Computed values

triclinic C12H8CoN8 (P-1); r²SCAN+rVV10; theoretical least direct gap 1.40 eV
orthorhombic Al2 As3 K3 O12 (Pna2_1); DFT (r2SCAN); mean electron mass 0.55 electron masses